Simulation summary

PBEsol on r²SCAN+rVV10 geometries gives an unsupported 5-cation-layer Hf0.5Zr0.5O2 (111) slab cleaved from the centrosymmetric orthorhombic Pbcn phase (clean film at a biaxial strain of -1.5%, Hf planes alternating with Zr planes, indexed to a 4.9 × 5.7 × 5.2 Å bulk cell) (remark: not checked against measurements) a relative energy of the identically strained bulk counterpart (unstrained monoclinic P21/c bulk taken as zero) of 158.9 meV per cation.